Computed values

crystal & space group & case & method & result \\
\hline
In$_2$Cu$_2$Se$_3$S & C2, No. 5 & - & PBE & volume 24.4 Å³ per atom \\
FeCo$_4$SbO$_8$ & C2/m, No. 12 & - & r2SCAN & largest spin moment on one atom 4.070 μB \\
NiMnBa$_2$O$_6$ & P4/mmm, No. 123 & -1% uniaxial deformation along [110] & PBE & lattice constant a 3.907 Å; lattice constant c 8.132 Å; density 6.478 g/cm³; mean distance to the nearest neighbour 2.100 Å; shortest distance from O to its first shell of neighbours 1.908 Å; longest distance from O to its first shell of neighbours 1.954 Å \\
PbZrSi$_2$O$_8$ & Pmmm, No. 47 & at 7.5 gigapascals & PET-OMAD-S (machine-learned potential) & volume 10.5 Å³ per atom \\